Simulation summary

WC predicts that AlIn₅P₂As₃Sb (space group Pm) (remark: doubtful: it includes the strain energy of another functional's geometry) has a mixing enthalpy with respect to Pmm2 In₆P₂As₃Sb and Pmm2 Al₆P₂As₃Sb of 6.045 meV/atom.
CAM-B3LYP predicts that Al₅InP₂As₃Sb (space group Pmm2) (remark: doubtful: it includes the strain energy of another functional's geometry) has a mixing enthalpy with respect to Pmm2 In₆P₂As₃Sb and Pmm2 Al₆P₂As₃Sb of 10.68 meV/atom.